* (2×2) phase of fcc-site O on Ir(111) at 1/4 ML coverage, surface Ir atom (bonded to 9 Ir, and to N of the adsorbate; 1.0 Å below the adsorbate-free surface's top heavy atom; one of 2 alike) beside intact adsorbed Ti(NMe2)4, adsorbate coverage of 0.98 per nm²: r²SCAN on r²SCAN+rVV10 geometries (remark: partly dissociated, with a bond stretched by over 18%) ground-state QTAIM charge of Ir 0.16 e, final-state Bader charge of Ir, including the core-hole charge -0.01 e